We ran HSE06@PBE on a (100)-oriented surface of t-zirconia (3.6 Å film) and found that its calculated bandgap energy is 5.45 eV. Experimentally, bulk ZrO2 (tetragonal, P42/nmc) has a band gap of 5.8 eV.
We ran BLYP on MgCdZnO<sub>3</sub> (P2<sub>1</sub>/m, monoclinic) (remark: doubtful: it includes the strain energy of another functional's geometry) and found that its formation energy per atom is -1.76 eV atom⁻¹.
We ran DFT (PBE) on P at the N position (next to 3 Hf and 3 Nb) in Hf<sub>2</sub>Zr<sub>2</sub>NbN<sub>5</sub> (R3m, rhombohedral) (1 in 20) and found that its density of states N(E) averaged over approximately E<sub>F</sub> ± 0.4 eV is 0.325 states/eV per atom.
We ran r2SCAN meta-GGA on a (11-20)-oriented surface of PbFCl (P6<sub>3</sub>/mmc, hexagonal) (6.4 Å film) and found that its VBM depth below vacuum is 6.46 eV.
When a (110)-oriented surface of zinc-blende gallium arsenide (4.1 Å film) is calculated with r2SCAN meta-GGA, the VBM depth below vacuum is 5.52 eV. Experiment gives it an ionisation energy of 5.4 eV (single crystal, (110) face, cleaved surface, photoelectric yield spectra).
We ran r2SCAN meta-GGA on the (100) surface of NbWSi4 (Cmmm) (6.9 Å film) and found that its ⟨d<sub>NN</sub>⟩ is 2.563 Å, its film thickness (nucleus to nucleus) is 4.736 Å and its shortest interatomic distance d<sub>min</sub> is 2.499 Å.
When the (11-20) surface of BaMgC2O6 (R-3m) (7.5 Å film) is calculated with DFT (PBEsol), the calculated smallest valence-to-conduction band gap at the same k-point is 3.831 eV.
We ran DFT (PBE) on SrCaSi<sub>4</sub> (P2/c, monoclinic) (remark: doubtful) and found that its density of states N(E) averaged over approximately E<sub>F</sub> ± 0.4 eV is 0.281 states/eV per atom.